Compound  Symmetry  Case  Theory  Remark  Result
Pr5Si2O8(SeO3)3F  P-1  interstitial H  r2SCAN with HSE06 band edges  -  no-phonon line energy for hole trapping by the defect in charge state 0 3.55 eV; d$_{FC}$ (hole capture, initial charge state 0) 2.18 eV; average phonon energy for hole capture in charge state 0 42 meV; lower limit on the Huang–Rhys factor for hole capture by a center of charge 0 51.9; classical barrier ΔE$_b$ for non-radiative hole capture in the 0 charge state 0.22 eV; peak photon energy emitted if hole capture by the 0 charge state is radiative 1.37 eV
GaTe0.5Se0.5  P63/mmc  random alloy  r2SCAN+rVV10  -  mean separation between nearest-neighbor gallium and tellurium atoms 2.65 Å; mean separation between nearest-neighbor gallium and selenium atoms 2.48 Å
rhombohedral Ta$_2$GaC  R3m, No. 160  (01-12) slab, top layer Ta, then C, Ta and Ga  DFT (r2SCAN)  -  electron work function 3.8 eV
orthorhombic Mg$_8$B$_5$N$_{10}$I  Imma, No. 74  iodine vacancy defect  r2SCAN with HSE06 band edges  -  no-phonon line energy for hole trapping by the defect in charge state 0 2.97 eV; d$_{FC}$ (hole capture, initial charge state 0) 0.70 eV; average phonon energy for hole capture in charge state 0 57 meV; lower limit on the Huang–Rhys factor for hole capture by a center of charge 0 12.3; classical barrier ΔE$_b$ for non-radiative hole capture in the 0 charge state 1.85 eV; peak photon energy emitted if hole capture by the 0 charge state is radiative 2.27 eV
rhombohedral PbSnTe$_2$  R-3m, No. 166  (10-14) slab, top layer PbSnTe$_2$, then PbSnTe$_2$  r2SCAN+rVV10  -  surface formation energy 0.3 J m-2
rhombohedral Sc$_3$S$_2$  R-3m, No. 166  (01-12) slab, top layer Sc, then S, Sc and S  DFT (r2SCAN)  -  Sc surface-atom displacement along the outward normal, referenced to the slab center -0.34 Å
tetragonal Hf$_2$Pd$_2$InSb  I-42d, No. 122  (001) slab, top layer 2 Pd, then Hf$_2$InSb, from the bulk band edges  hybrid DFT (HSE06)  -  E$_{vac}$ − E$_{VBM}$ 4.2 eV
CaWO4  I41/a  O vacancy, in the growth that favours it most  r2SCAN with HSE06 band edges  further charges may be stable  formation energy with the Fermi level at midgap 1.41 eV
PdGeS3  C2/m  Cl on S's site, site 4i at 0.13 0 0.97  r2SCAN+rVV10 with HSE06 band edges  -  no-phonon line energy for hole trapping by the defect in charge state 0 1.77 eV; d$_{FC}$ (hole capture, initial charge state 0) 0.69 eV; average phonon energy for hole capture in charge state 0 23 meV; lower limit on the Huang–Rhys factor for hole capture by a center of charge 0 30.7; classical barrier ΔE$_b$ for non-radiative hole capture in the 0 charge state 0.41 eV; peak photon energy emitted if hole capture by the 0 charge state is radiative 1.07 eV
orthorhombic CaGa$_2$O$_4$  Pna2$_1$, No. 33  nickel at the gallium position, Wyck. 4a, frac. coords. 0.15 0.24 0.35  r2SCAN with HSE06 band edges  further charges may be stable  (+1/0) defect level above the top of the valence band 1.19 eV; (+1/0) defect level below the bottom of the conduction band 3.68 eV; (0/−1) defect level above the top of the valence band 2.92 eV; (0/−1) defect level below the bottom of the conduction band 1.96 eV
monoclinic Al$_2$Ge$_2$O$_7$  C2/c, No. 15  oxygen vacancy defect, crystallographic site 4e, x/a = 0, y/b = 0.67, z/c = 0.25  r2SCAN with HSE06 band edges  -  (+2/0) defect level above the top of the valence band 2.25 eV; (+2/0) defect level below the bottom of the conduction band 3.37 eV; (0/−1) defect level above the top of the valence band 5.09 eV; (0/−1) defect level below the bottom of the conduction band 0.53 eV
ZnAl2O4 spinel  Fd-3m  N on O's site  r2SCAN with HSE06 band edges  -  spectral width of the emission at room temperature (e⁻ capture, initial q = 0) 0.79 eV